DFT results

| Crystal | Space group | System | Theory | Long-wave refractive index by independent particles | Long-wave birefringence by independent particles |
|---|---|---|---|---|---|
| spinel zinc indate | Fd3̄m | gap: HSE06, wavelength: 532, thickness: 500 | r2SCAN with independent particles and HSE06's gap, at long wavelengths | 1.97 | 0.000 |